Calculated properties

According to DFT (PBEsol), a neutral interstitial B atom in face-centered cubic Ru (36-atom cell) has a mean density of states in a window of roughly ±0.4 eV centred on EF of 0.999 states/eV per atom.